First-principles data

C20H28AuS6 (P-1) was studied in r2SCAN+rVV10, where its permittivity at 633 nm (ε1) equals 3.9 and its permittivity at 633 nm (ε2) equals 0.06. NiPd2Zn4 (I4/mmm) was studied in DFT-r2SCAN, where its permittivity at 633 nm (ε1) equals -12 and its permittivity at 633 nm (ε2) equals 14. TiNb2Pd8 (C2/m) was studied in DFT-r2SCAN, where its permittivity at 633 nm (ε1) equals 6.8 and its permittivity at 633 nm (ε2) equals 31. Within DFT-r2SCAN, Mg4NiIn (Immm) is found to have a permittivity at 633 nm (ε1) of -21 and a permittivity at 633 nm (ε2) of 26. Within DFT-r2SCAN, ZrNbMo14 (Cmmm) is found to have a permittivity at 633 nm (ε1) of -1.8 and a permittivity at 633 nm (ε2) of 30. Within DFT-r2SCAN, ZrTi2V (P4/mmm) is found to have a permittivity at 633 nm (ε1) of 2.0 and a permittivity at 633 nm (ε2) of 18. HfTiSi2 (Pmn21) was studied in DFT-r2SCAN, where its permittivity at 633 nm (ε1) equals 1.4 and its permittivity at 633 nm (ε2) equals 18. Pd8Zn2In (C2/m) was studied in DFT-r2SCAN, where its permittivity at 633 nm (ε1) equals -8.5 and its permittivity at 633 nm (ε2) equals 19. Within DFT-r2SCAN, MgNi3Ge2 (P63/mmc) is found to have a permittivity at 633 nm (ε1) of -3.5 and a permittivity at 633 nm (ε2) of 16. Within DFT-r2SCAN, Sc3OS (Cmcm) is found to have a permittivity at 633 nm (ε1) of -0.75 and a permittivity at 633 nm (ε2) of 12. InSn5 (Cmmm) was studied in DFT-r2SCAN, where its permittivity at 633 nm (ε1) equals -39 and its permittivity at 633 nm (ε2) equals 30. Sn3As4 (C2/m) was studied in r2SCAN+rVV10, where its permittivity at 633 nm (ε1) equals 0.40 and its permittivity at 633 nm (ε2) equals 23. CuAgGa (C2/m) was studied in DFT-r2SCAN, where its permittivity at 633 nm (ε1) equals -15 and its permittivity at 633 nm (ε2) equals 16. Within DFT-r2SCAN, Ca2RhPd3As4 (P-4m2) is found to have a permittivity at 633 nm (ε1) of -7.8 and a permittivity at 633 nm (ε2) of 11. Sr2AgGa2 (Amm2) was studied in DFT-r2SCAN, where its permittivity at 633 nm (ε1) equals -6.1 and its permittivity at 633 nm (ε2) equals 8.9. hexagonal close-packed Na was studied in DFT-r2SCAN, where its permittivity at 633 nm (ε1) equals -8.6 and its permittivity at 633 nm (ε2) equals 0.58. Within DFT-r2SCAN, Ti5Si2P2 (Cmce) is found to have a permittivity at 633 nm (ε1) of 1.9 and a permittivity at 633 nm (ε2) of 15. ordered La3PTe0.5Se1.5 (C2/m) was studied in r2SCAN+rVV10, where its permittivity at 633 nm (ε1) equals 2.5 and its permittivity at 633 nm (ε2) equals 1.4. Within DFT-r2SCAN, Fe2ZrAl (Fm-3m) is found to have a permittivity at 633 nm (ε1) of 3.2 and a permittivity at 633 nm (ε2) of 16. Within DFT-r2SCAN, Nb4ZnC2 (Cmcm) is found to have a permittivity at 633 nm (ε1) of 3.5 and a permittivity at 633 nm (ε2) of 22. ordered Ti3In0.5Ga0.5 (P-6m2) was studied in DFT-r2SCAN, where its permittivity at 633 nm (ε1) equals 1.2 and its permittivity at 633 nm (ε2) equals 24. Within DFT-r2SCAN, Fe6CoIr (P4/mmm) is found to have a permittivity at 633 nm (ε1) of -3.7 and a permittivity at 633 nm (ε2) of 23. Within DFT-r2SCAN, YMg2As2 (P-3m1) is found to have a permittivity at 633 nm (ε1) of 5.7 and a permittivity at 633 nm (ε2) of 3.2. Cu5ZnAl4 (P4/mmm) was studied in DFT-r2SCAN, where its permittivity at 633 nm (ε1) equals -16 and its permittivity at 633 nm (ε2) equals 40.